Calculated properties

r2SCAN+rVV10 run on (001) face of silicon (2×1 structure, rest of the surface covered with H), band of the Ge-Si stretch of SiH3 bonded to Ge (one mode per cell) at the reacting site after the step Si2H6(g) → SiH3* + SiH3* (at neighbouring atoms of two dimers in one row (bare Si and bare Ge)), 2.4 nm² per periodic cell (remark: not checked against measurements; the product may have lower forms; less sure, as it couples to atoms that were held) finished: IR intensity per cell with the field normal to the surface = 0.0 km/mol
DFT (r2SCAN) run on amorphous In₂O₃ (a-In₂O₃), In atom (neighbours O at 2.08, 2.10, 2.11, 2.21 and 2.22 Å; nearest metal In at 3.31 Å; 2.68 Å from the defect) at interstitial H (charge +1; as a hydroxyl; nearest metals In at 2.7 Å, In at 2.7 Å, In at 2.7 Å, In at 3.2 Å and In at 3.8 Å) (remark: not checked against measurements; a learned potential made the glass; the structure isn't a minimum in HSE06; without the cell's charged background, about 0.2 eV higher per unit of positive charge; with the core hole its sign may differ) finished: initial-state ΔBE(In 1s) vs. the In mean in the defect-free film = 0.36 eV, initial-state In 1s core-level binding energy shift relative to the same atom in the defect-free structure = 0.52 eV
DFT (LDA) run on wurtzite AlN co-doped with Ca (16.7% of cation sites) and Ti (16.7% of cation sites), (0001) film under 0% biaxial strain, one quasirandom Al₃₂Ca₈Ti₈N₄₈ supercell, lowest of the unconstrained polarization-reversal paths found, 48 f.u. reversed (remark: not checked against measurements) finished: energy barrier to polarisation reversal, ΔE_b = 51.3 meV per formula unit
binary-encounter-Bethe (BEB) theory on Hartree-Fock orbitals with an ωB97M-V threshold run on gaseous SiMeCl3, name: trichloro(methyl)silane (remark: this method missed its lab check) finished: total electron ionization (EI) cross-section maximum = 14.4 Å²
r2SCAN + Kubo-Greenwood on PBEsol geometries run on Al3Sc (Pm-3m), randomly placed W atoms on Al sites, 12.0 per 100 lattice sites, or 16% of the Al sites, atoms at rest, averaged over directions finished: ρ_res = 167 μΩ·cm, residual resistivity per unit defect concentration = 14 μΩ cm per % of sites
PBE0-D3(BJ)/SMD//B3LYP-D4 run on acetic acid attack in water that cleaves the Ta–O bond of a TaO(OH)₂-OTaO(OH)₂ cluster used to model Ta₂O₅, 3 additional explicit H₂O, etchant at 1 mol L⁻¹, path starting with binding of the new group at the metal center (remark: this method missed its lab check; the metal has fewer neighbors than in many solids, so may react far more easily than its film; the metal may hold too few waters; ωB97M-V's barriers on metals are below measured ones; forms with a further bridge, which can be much lower, were left out) finished: ΔG‡ at 25 °C (maximum rise in G from the reactants or any prior minimum) = 47.7 kJ/mol, log10 of the per-bond transition state theory rate in s⁻¹ at 25 °C in 1 M etchant = 4.4
PBEsol (partly with r2SCAN force constants) + T-matrix run on alpha-Ga2O3 (R-3c), In on Ga's site, neutral (remark: not checked against measurements) finished: first (lowest) phonon-scattering resonance frequency, from phase shifts, whether sharp or broad = 3.9 THz
r2SCAN+rVV10 on rescaled r2SCAN geometries run on niobium nitride (P6̄m2), one C atom captured by the Nb monovacancy, C coordinated by 1 N, host N off-site, including the vacancy formation energy, C supplied by CH₄ with H₂ given off, μ_Nb of elemental Nb (remark: not checked against measurements) finished: heat of solution without zero-point correction = 8.10 eV, solution energy including r2SCAN zero-point energy = 7.57 eV
CCSD(T)//ωB97X-D3(BJ) run on the gas-phase dissociative electron attachment e⁻ + CoF(CO)3 → Co(CO)3⁻ + F (remark: not checked against measurements; a large triples correction; a ground state's spin is unsure) finished: 0 K thermochemical threshold energy = 2.06 eV
PBE0-D3(BJ)//ωB97X-D3(BJ) run on homogeneous gas reaction in which RhH(CO)₃ oxidatively adds SiHCl₃ to afford RhH₂(SiCl₃)(CO)₃ (remark: the same calculation in ωB97M-V missed its lab check on transition metals' reaction enthalpies) finished: molar reaction enthalpy Δ_rH at T = 298 K = -73.6 kJ/mol
HSE06 on r2SCAN geometries run on amorphous 2:3:1 indium-gallium-zinc oxide, O atom (bonded to 1 In, 1 Ga and 1 Zn at 1.90 to 2.09 Å), defect-free quenched configuration #6 (remark: such values missed their lab check; a learned potential made the glass) finished: ¹⁷O NMR quadrupolar coupling parameter C_Q = 3.89 MHz
r2SCAN+rVV10//rev-vdW-DF2 run on SiH₄* on CoSi₂(111) (Si-terminated) with 5.4 Co per nm² pre-adsorbed, slab cell with a surface area of 1.12 nm² (remark: the same calculation in rev-vdW-DF2 missed its lab check on clean surfaces; may include the slab's own magnetism; an adsorbed state may be short-lived; it may split as it lands) finished: energy of adsorption (negative = exothermic) = -1.58 eV
LC-ωPBE-D3(BJ)/SMD//B3LYP-D4 with no outer waters and a literature proton hydration energy run on addition of H₂O to aqueous [B(C₂H₃O₂)(OH)₂] with loss of H⁺ to form [B(C₂H₃O₂)(OH)₃]⁻, ligand, in any protonation state: acetate (remark: the same calculation in ωB97M-V/SMD missed its lab check; the method's mean absolute error on like measurements is 4.1 log units) finished: pK_a at 25 °C = 6.4
PBE0-D3(BJ)//ωB97X-D3(BJ) run on the gas-phase dissociative ionization e⁻ + MgCp2(NH3) → MgCp2⁺ + NH3 + 2 e⁻ (remark: not checked against measurements) finished: 0 K thermochemical threshold energy = 8.16 eV
hybrid DFT (HSE06) run on monoclinic hafnium oxide, Nb-for-Hf substitution adjacent to a Sr-for-Hf substitution (Nb_Hf–Sr_Hf), charge 0, spin 1/2, about C1 symmetry, nucleus: Sr with 7 O at 2.33 to 2.47 Å, part of the defect, 2.37 Å from the atom with the most spin (remark: this charge is never the stable one) finished: Voronoi atomic spin population ρ = 0.017 electrons, N_s↑ − N_s↓ in the atom's PAW sphere = 0.007 electrons, p-orbital spin population in the atom's PAW sphere = 0.010 electrons, N_d↑ − N_d↓ in the atom's PAW sphere = 0.009 electrons, f-orbital spin population in the atom's PAW sphere = 0.002 electrons
DFT (LDA) run on polar orthorhombic (Pca21) Hf0.5Zr0.5O2 with Ba on 3.12% of the cation sites and compensating vacancies on 1.56% of the O sites, clamped to the polar phase's (001) plane at -3% biaxial strain, in its own lowest orientation, one quasi-random Zr16Hf15BaO63 cell (remark: not checked against measurements) finished: calculated E_gap (counting any defect levels) = 3.83 eV
PBEsol on r2SCAN geometries run on interstitial Nb in amorphous Hf₄₁Si₁₁N₄₈, relaxed from the largest voids, site-averaged (remark: not checked against measurements; a learned potential made the glass) finished: dissolution energy relative to bulk Nb = 0.29 eV
HISS run on rutile germanium dioxide (P4₂/mnm), Pt-for-Ge substitution (Pt_Ge), total spin moment of 1 μB in the +1 charge state and 0 μB in the 0 charge state (remark: such barriers missed their lab check, and real ones can be far lower) finished: classical hole-capture energy barrier from the crossing of the configuration-coordinate curves, initial charge 0 = 0.00 eV, E_b (Marcus), hole capture, q = 0 = 0.00 eV
DFT-PBEsol run on tungsten (Im3̄m), random substitution of tungsten by tantalum, N_defects/N_sites = 25.0/100 finished: typical Ta–Ta nearest-neighbor distance = 2.77 Å, typical interatomic distance from tantalum to the closest tungsten atom = 2.73 Å, typical W–W nearest-neighbor distance = 2.71 Å
DFT (r2SCAN) run on amorphous indium-gallium oxide (2:1 In:Ga), O atom (bonded to 3 In and 1 Ga at 1.96 to 2.32 Å), defect-free quenched configuration #7 (remark: such values missed their lab check; a learned potential made the glass) finished: ¹⁷O NMR quadrupolar coupling parameter C_Q = -2.79 MHz, η (EFG) = 0.89
DFT (r2SCAN) run on amorphous indium-gallium oxide (1:2 In:Ga), O atom (bonded to 3 Ga; 2.91 Å from the defect) at an O vacancy (charge 0; the missing O was bonded to 3 Ga; nearest metals Ga at 1.6 Å, Ga at 1.7 Å, Ga at 2.3 Å, Ga at 2.9 Å and Ga at 3.1 Å) (remark: not checked against measurements; a learned potential made the glass; with the core hole its sign may differ) finished: initial-state ΔBE(O 1s) vs. the O mean in the defect-free film = 0.38 eV, initial-state O 1s core-level binding energy shift relative to the same atom in the defect-free structure = 0.18 eV
HISS run on 4H-silicon carbide (P6₃mc), antisite C on the Si sublattice adjacent to a P-for-Si substitution (C_Si–P_Si), both on k sites of Si, spin moment 1 μB in charge state 0 and 0 μB in charge state -1 (remark: one charge is never the lowest (negative U)) finished: ΔQ (0/-1) = 1.27 amu^½ Å, ΔR_max between charge states 0 and -1 = 0.29 Å
rev-vdW-DF2//r2SCAN+rVV10 run on pristine p(2×2)-reconstructed Si₀.₅Ge₀.₅(100) slab with tilted dimers after H adsorption at 8.2 per nm², removal of one surface atom as SiH4(g), 1.23 nm² slab cell (remark: not checked against measurements; a rebuilt layer, which a real surface needn't reach; an upper bound; one random arrangement of the alloy) finished: energy cost of removal at the easiest site found, with any ligands abstracted from the surface = 3.30 eV
RPBE on r2SCAN geometries run on interstitial P in amorphous Ru₇₀Ta₃₀, relaxed from the largest voids, site-averaged (remark: not checked against measurements; a learned potential made the glass) finished: dissolution energy relative to bulk P = -1.49 eV, solution energy at the saddle point of the lowest-barrier hop, relative to bulk P = -0.42 eV
r2SCAN+rVV10//rev-vdW-DF2 run on Ir(acac)3 adsorbed on Ir(211) precovered with 5.5 CO per nm², 1.82 nm² cell, acac: acetylacetonate (remark: the same calculation in rev-vdW-DF2 missed its lab check on clean surfaces) finished: energy of adsorption (negative = exothermic) = -2.79 eV, change in adsorption energy relative to the clean surface (positive = weaker binding) = 1.20 eV
LC-ωPBE-D3(BJ)/SMD//B3LYP-D4 run on wet-etch step in which aqueous F⁻ breaks the Al-N bond of the AlN cluster model Al(NH₂)₂(NH₃)-NHAl(NH₂)₂(NH₃), 3 additional explicit H₂O, etchant at 1 mol L⁻¹, path starting with binding of the new group at the metal center (remark: this method missed its lab check; the change with temperature is unreliable; the metal has fewer neighbors than in many solids, so may react far more easily than its film; the metal may hold too few waters; ωB97M-V's barriers on metals are below measured ones; forms with a further bridge, which can be much lower, were left out) finished: log10 of the per-bond transition state theory rate in s⁻¹ at 80 °C in 1 M etchant = 3.7
G0W0@ωB97X-D3(BJ)//ωB97X-D3(BJ) run on gaseous SiH3(SiMe3), name: (trimethylsilyl)silane finished: BE of occupied level 1 (levels counted from the highest, degeneracies grouped) = 9.8 eV, BE of occupied level 2 (levels counted from the highest, degeneracies grouped) = 11.1 eV, BE of occupied level 3 (levels counted from the highest, degeneracies grouped) = 12.3 eV, BE of occupied level 4 (levels counted from the highest, degeneracies grouped) = 13.7 eV, BE of occupied level 5 (levels counted from the highest, degeneracies grouped) = 14.0 eV, BE of occupied level 6 (levels counted from the highest, degeneracies grouped) = 14.5 eV
DFT-PBEsol run on α-cristobalite SiO₂(101) slab bearing 4.9 single silanols (≡Si-OH) per square nanometer of surface, band of the O-H stretch of weakly hydrogen-bonded OH bonded to Si (the lower in wavenumber of 2 such; 4 modes per cell) at the reacting site before the step O-H* + HfCp2Cl2 → O-Hf(C5H5)2Cl* + HCl, 1.6 nm² per periodic cell (remark: such values missed their lab check in r2SCAN+rVV10) finished: intensity-weighted average harmonic wavenumber = 3490 cm^-1
RPBE on r2SCAN geometries run on P on Ta's site in amorphous Ta4N5, mean over sites (remark: not checked against measurements; a learned potential made the glass; only 1 site gave a value; sites were chosen for an easy hop of the host's atom) finished: impurity–vacancy binding energy with a neighboring V_Ta (positive values mean attraction) = -0.12 eV, vacancy-mechanism activation energy referenced to Ta self-diffusion, ΔE_m − E_b with E_b positive for attraction = 0.41 eV
PBEsol on r2SCAN geometries run on NbSi2 (P6222), Fe migration by the vacancy mechanism, on Nb's site, paired with a vacancy of Nb (remark: not checked against measurements; an upper bound; activation energies built on it missed their lab check) finished: barrier to long-range 3D migration = 4.90 eV, maximum saddle-point energy of the dopant-moving jumps, with the lowest dopant–vacancy pair as zero = 4.63 eV
DFT (r2SCAN) run on amorphous gallium-zinc oxide (1:2 Ga:Zn), O atom (bonded to 4 Zn; 3.93 Å from the defect) at an O vacancy (charge +2; the missing O was bonded to 1 Ga and 3 Zn; nearest metals Zn at 2.3 Å, Zn at 2.8 Å, Zn at 3.3 Å, Zn at 3.3 Å and Zn at 3.6 Å) (remark: such values missed their lab check; a learned potential made the glass; includes a lasting rearrangement of the glass) finished: ¹⁷O NMR quadrupolar coupling parameter C_Q = 3.83 MHz, η (EFG) = 0.48
DFT (LDA) run on ZrO₂:In (Pca2₁, 6.25% cation-site substitution, 1.56% of O sites vacant for charge balance), (111) layer under equibiaxial strain of -2%, one Zr₃₀In₂O₆₃ special quasi-random cell, domain-wall-free switching through Pbcm with oxygen displaced across the cation layers (remark: the same calculation in r2SCAN+rVV10 missed its lab check; real films switch at far lower fields) finished: homogeneous-switching coercive field from the path's steepest slope, forward = 17.6 MV/cm, E_c (intrinsic, max. path slope, backward) = 13.9 MV/cm